At the r2SCAN+U level, molybdenum pentoxide [Pnna] shows a lead of the best altermagnetic order over the best other of -3.1 meV per magnetic atom.

At the r2SCAN+rVV10 level, Ga2SiS5 [Cmc21] shows a density of 3.17 g/cm³, an energy above competing phases of 15 meV/atom and a cohesive energy of 4.06 eV/atom.

At the r2SCAN+rVV10 level, Ag2MgSiTe4 [I-4] shows a shear modulus of 14 GPa and a Young's modulus of 37 GPa.

At the r²SCAN level, Cu6Sn [P3] shows an energy of formation of 0.0 eV/atom.

At the r²SCAN level, GaBN2 [Pm] shows an energy of formation of -0.8 eV/atom.

According to r²SCAN, Mn2RuSn [Pmmn] has a shear modulus of 37 GPa and a Young's modulus of 101 GPa.

At the r²SCAN level, Ni3AlSn [P4/nmm] shows a density of 8.03 g/cm³, an energy above competing phases of 93 meV/atom, a cohesive energy of 4.47 eV/atom and a states at Fermi level of 0.64 per eV per atom.

According to r²SCAN, Ba2ScCrN4 [Cmcm] has a volume of 17 Å³/atom.

At the r2SCAN+rVV10 level, Ru2O5 [C2/m] shows a volume of 11 Å³/atom.

According to r²SCAN, YAg2ScO4 [P-31m] has a volume of 15 Å³/atom.

At the r²SCAN level, Fe3SnSi [R-3m] shows an energy of formation of -0.1 eV/atom.

According to r²SCAN, SrCr3Ga5 [Amm2] has a net moment of 0.0 μB/atom.

According to r²SCAN, La5Ni2As [C2/m] (spin-paired calculation) has a volume of 29 Å³/atom.

At the r²SCAN level, Co3NiPdPtCu4 [P4/mmm] shows an energy of formation of -0.1 eV/atom.

According to r²SCAN, the (1 1 0) face of Cr2Mn3H5 [I4/mmm] has a surface energy of 1.3 J/m2.

According to r²SCAN, the (1 0 0) face of Cu2RhIrRe2S8 [I-42m] has an ionization energy of 4.8 eV.